With hybrid DFT (HSE06), we obtain for V_O near the a-La2O3/a-HfO2 interface (1.3 Å deep in the a-HfO2 layer measured from interface 1, bonded to 3 Hf and 1 La) (remark: one site in one model; a metastable level; the glass itself may hold the carrier; the defect moves or rebonds away from this site; a nearby site is lower; a lower state of another sort isn't counted; includes a wider rearrangement of the stack; a lower structure may be missing; this method missed its lab check) a transition level above valence band of amorphous La2O3 (+2/+1) of 4.38 eV, a transition level below conduction band of amorphous La2O3 (+2/+1) of 0.34 eV, a transition level above valence band of amorphous HfO2 (+2/+1) of 5.06 eV and a transition level below conduction band of amorphous HfO2 (+2/+1) of 0.49 eV.

Calculations on V_O near the a-La2O3/a-SiO2 interface (distance to interface 2 = 4.9 Å, in a-La2O3, La coordination number 4) with hybrid DFT (HSE06) (remark: one site in one model; the glass itself may hold the carrier; this method missed its lab check) yield a transition level above valence band of amorphous La2O3 (+1/0) of 4.22 eV, a transition level below conduction band of amorphous La2O3 (+1/0) of 0.50 eV, a transition level above valence band of amorphous SiO2 (+1/0) of 6.30 eV and a transition level below conduction band of amorphous SiO2 (+1/0) of 1.17 eV.